Computed values

| formula | space group | system | method | result |
|---|---|---|---|---|
| Fe2 Ni1 Pd1 | Cmmm, No. 65 | - | DFT (PBEsol) | volume 12.1 Å³ per atom |
| Nb5 Ni1 | Cmmm, No. 65 | at 5 gigapascals | r2SCAN meta-GGA | longest distance from Ni to its first shell of neighbours 3.275 Å; change in volume -2.585 % |